Calculated properties

Crystal  Space group  Functional  Remark  Formation energy referenced to the Fm-3m phases of Cs2SrMnBr6 and Cs2SrMnI6 [meV/atom]
Cs2SrMnI4Br2  I4/mmm  r²SCAN  doubtful: the cell and its end members may not have kept one structure  1.647